Within HSE06 hybrid DFT, K3TeO3F3 [R3] ((0001)-plane biaxial strain: -1.5%) is found to have a theoretical direct gap E_g,dir of 4.782 eV, a total energy per atom referenced to zero strain of 1.930 meV per atom and a half-trace of the in-plane stress tensor (compression negative) of -1.042 GPa. Within rMS-RPBEl, 2H-niobium disulfide [P63/mmc] (remark: doubtful: it includes the strain energy of another functional's geometry) is found to have a formation energy per atom of -0.94 eV per atom. Experimentally, NbS2 (phase not stated) has a formation enthalpy of -356 kJ/mol (298.15 K).